DFT results

When LaPtI [P-3m1] is calculated with HSE06, the calculated monolayer bandgap E_g is 1.52 eV.
We ran r2SCAN+rVV10 on vacancy-ordered double perovskite rubidium hexaiodoplatinate(111) surface (outermost layer RbI3, subsurface Pt) and found that its specific surface energy is 0.15 J/m².
We ran r2SCAN on monoclinic KYW(001) surface (outermost layer O, subsurface O and O, from the bulk band edges) and found that its VBM depth below vacuum is 7.81 eV.
When W_Si in beta-silicon carbide is calculated with HSE06, the (2+/+) level relative to the valence band maximum is 1.11 eV, the (2+/+) level's depth below the conduction band minimum is 1.12 eV, the (+/0) level relative to the valence band maximum is 1.77 eV and the (+/0) level's depth below the conduction band minimum is 0.46 eV. As measured, SiC (4H, P63mc) has a defect level below the conduction band of 1.45 eV (for W, deep donor (+/0), approximate optical photoionization threshold, photo-induced absorption threshold).
When GdCd2(10-11) surface [P6/mmm] (outermost layer Cd, subsurface Gd) is calculated with r2SCAN, the outward relaxation of surface Cd atoms relative to the slab center is -0.22 Å.
We ran r2SCAN on the Zn_Ga-Ge_Ga associate in β-gallium(III) oxide [C2/m] and found that its E_bind (Ge_Ga^+ + Zn_Ga^+ ⇌ (Ge_Ga–Zn_Ga)^2+, energy released on pairing) is -0.10 eV, its E_bind (Ge_Ga^+ + Zn_Ga^0 ⇌ (Ge_Ga–Zn_Ga)^+, energy released on pairing) is 0.21 eV and its E_bind (Ge_Ga^+ + Zn_Ga^- ⇌ (Ge_Ga–Zn_Ga)^0, energy released on pairing) is 0.53 eV.
We ran r2SCAN+rVV10 with HSE06 band edges on Cu on Cd's site in zinc-blende CdTe [F-43m] (in the growth that favours it most) (remark: further charges may be stable) and found that its E_form (E_F at midgap) is 0.30 eV.
When SrPtZn(001) surface [Pnma] (outermost layer Zn, subsurface Pt) is calculated with r2SCAN, the outward relaxation of surface Zn atoms relative to the slab center is -0.13 Å.